Calculated properties

Compound; System; Functional; Remark; Energy of reactive adsorption from the gas phase, negative for exothermic adsorption [eV]
SiHCl₃/Si(100)-p(2×2), clean surface with buckled dimers; coverage 0.85 per nm², reacted: split into SiHCl2 (on Si) and Cl (on Si), 1 Si-Cl bond opened; RPBE-D3//r2SCAN+rVV10; "the same calculation in r2SCAN+rVV10 missed its lab check; other products may be lower"; -2.20